DFT results

compound & space group & case & functional & result \\
\hline
monoclinic HfO$_{2}$ & - & $\mathrm{W_{Hf}}$–$\mathrm{C_{O}}$ pair, charge 0, at a 3-fold site of O, C1 symmetry, atom: the defect's C, with 1 W, 2 Hf and 4 O as neighbours & DFT-r2SCAN & highest local vibrational mode (LVM) frequency with only this atom allowed to move 1088 cm-1; Einstein-oscillator wavenumber ν̃_E for one atom vibrating along its second-stiffest axis in an otherwise rigid lattice 587 cm-1; ν̃_E (softest axis, all other atoms fixed) 361 cm-1 \\
3C-SiC & - & $\mathrm{V_{C}}$–$\mathrm{P_{Si}}$ pair, 3C polytype, charge +2, C3v symmetry, atom: the defect's P, with 3 C as neighbours & DFT-r2SCAN & highest local vibrational mode (LVM) frequency with only this atom allowed to move 460 cm-1; Einstein-oscillator wavenumber ν̃_E for one atom vibrating along its second-stiffest axis in an otherwise rigid lattice 459 cm-1; ν̃_E (softest axis, all other atoms fixed) 338 cm-1 \\
alpha-quartz SiO2 & P3221 & N on O's site next to P on Si's site, charge +1, C1 symmetry, atom: the defect's N, with 1 P and 1 Si as neighbours & RPBE at r2SCAN's lattice & highest local vibrational mode (LVM) frequency with only this atom allowed to move 967 cm-1 \\
c-Si & - & $\mathrm{N_{i}}$–$\mathrm{Se_{Si}}$ pair, charge +1, Cs symmetry, atom: the defect's N, with 3 Si as neighbours & DFT-r2SCAN & highest local vibrational mode (LVM) frequency with only this atom allowed to move 949 cm-1; Einstein-oscillator wavenumber ν̃_E for one atom vibrating along its second-stiffest axis in an otherwise rigid lattice 577 cm-1; ν̃_E (softest axis, all other atoms fixed) 251 cm-1 \\
beta-Si$_{3}$N$_{4}$ & No. 176 & $\mathrm{N_{Si}}$, charge +1, Cs symmetry, atom: the defect's N, with 4 N as neighbours & DFT-r2SCAN & highest local vibrational mode (LVM) frequency with only this atom allowed to move 652 cm-1; Einstein-oscillator wavenumber ν̃_E for one atom vibrating along its second-stiffest axis in an otherwise rigid lattice 651 cm-1; ν̃_E (softest axis, all other atoms fixed) 595 cm-1 \\